First-principles data

r²SCAN+rVV10 gives Ru2Se4Sn (P63/mmc) (remark: the magnetic order is undecided) a largest atomic moment of 0.10 μB, a magnetisation of 0.04 T and a size of the spin polarisation at Fermi level of 8 %.

r²SCAN+DMFT at 300 K with a fixed double counting, paramagnetic gives Fe3RuAl4 (I4/mmm) (double counting: fixed, bands: r2scan, kelvin: 300) a paramagnet's gap by DMFT of 0.0 eV, a paramagnet's largest lasting local moment along one axis by DMFT of 0.63 μB and a largest instantaneous local moment along one axis by DMFT of 1.81 μB.

DFT-r2SCAN gives V4MnNiIrSn (P4/nmm) an energy of formation of -0.3 eV/atom.

DFT-r2SCAN predicts that O4Ru2Sr (P-1) has a density of 6.47 g/cm³, an energy above competing phases of 108 meV/atom and a cohesive energy of 5.29 eV/atom.